DFT results

The reaction O-HfCl3* + H2O → O-HfCl2(OH)* + HCl (co-reactant's ligand exchange; following O-H* + HfCl4 → O-HfCl3* + HCl; the grafted Hf is bonded to one O and one OH of the surface) on α-cristobalite SiO2(101) with 4.9 single Si-OH groups per nm² (1.63 nm² simulation cell) was studied in r²SCAN+rVV10 (remark: not checked against measurements), where its adsorption energy prior to reaction, negative for binding equals -1.04 eV, its reaction energy with both reactants and products at infinite separation equals 0.28 eV, its E_rxn at the most stable site found (separated products vs. separated reactants) equals 0.22 eV, its reaction energy to the adsorbed product state, referenced to the separated reactants, before desorption equals -0.01 eV and its desorption energy E_des (gaseous product) equals 0.30 eV.
The etch step (*GeH)(*Si)2SiF + HF(g) → (*GeH)(*Si)SiF2 + *SiH (HF breaking the Si-Si back bond) on (2×1) Si0.5Ge0.5(100) with one hydrogen atom chemisorbed on each atom of the surface dimers (Si site, nearest neighbors before the step: F 1.62 Å, Si 2.35 Å, Si 2.36 Å, Ge 2.46 Å, bond broken: 2.36 Å, cell area: 1.22 nm²) was studied in HSE06-D3(BJ)//r²SCAN+rVV10 with a ωB97M-V cluster correction (remark: not checked against measurements; one random arrangement of the alloy), where its pre-reaction adsorption energy (negative = favorable) equals -0.36 eV and its ΔE_rxn from isolated reactants to product equals -0.98 eV.
The etch step (*Si)(*SiH)2SiH + H2(g) → (*Si)(*SiH)SiH2 + *SiH2 (H2 breaking the Si-Si chain bond) on Si(110), with one H on each top Si atom (1.25 nm² cell) was studied in HSE06-D3(BJ)//r²SCAN+rVV10 with a CCSD(T) cluster correction (remark: not checked against measurements), where its pre-reaction adsorption energy (negative = favorable) equals -0.04 eV and its ΔE_rxn from isolated reactants to product equals 0.75 eV.
Within HSE06-D3(BJ)//r²SCAN+rVV10, the reaction O-H* + Hf(NMe2)4 → O-Hf(NMe2)3* + HNMe2 (first ligand exchange) on hydroxylated monoclinic HfO2(001) surface with a bridging OH density of 7.6 nm⁻² (1.06 nm² simulation cell) (remark: not checked against measurements) is found to have an adsorption energy prior to reaction, negative for binding of -2.50 eV, a reaction energy with both reactants and products at infinite separation of -2.51 eV, an E_rxn at the most stable site found (separated products vs. separated reactants) of -3.01 eV, a reaction energy to the adsorbed product state, referenced to the separated reactants, before desorption of -2.68 eV and a desorption energy E_des (gaseous product) of 0.17 eV.
Within r²SCAN+rVV10, the reaction SnCl4(g) + H* → SnCl3* + HCl(g) (exchange with a surface group; the two bonds swap partners) at a surface Ge atom on H-covered Ge(111) (1.25 nm² cell) (remark: not checked against measurements) is found to have an adsorption energy prior to reaction, negative for binding of -0.34 eV, a reaction energy with both reactants and products at infinite separation of -0.44 eV, a reaction energy to the adsorbed product state, referenced to the separated reactants, before desorption of -0.71 eV and a desorption energy E_des (gaseous product) of 0.27 eV.
The etch step (*N)2(*NH)SiF + HF(g) → (*N)2SiF2···*NH2 (HF adding across the Si-N back bond (to *NH), with a neighbouring group of the surface as the proton's relay) on β-Si3N4(0001) with surface group densities of 6.0 nm⁻² for OH and 6.0 nm⁻² for NH (lateral cell size: 1.50 nm²) was studied in HSE06-D3(BJ)//r²SCAN+rVV10 (remark: not checked against measurements; the surface is metastable, as it has a lower form), where its pre-reaction adsorption energy (negative = favorable) equals -0.51 eV and its ΔE_rxn from isolated reactants to product equals 0.34 eV.